| Compound | Symmetry | Theory | μ0M [T] |
|---|---|---|---|
| Na3CeI6 | No. 5 | r2SCAN+U | 0.029 |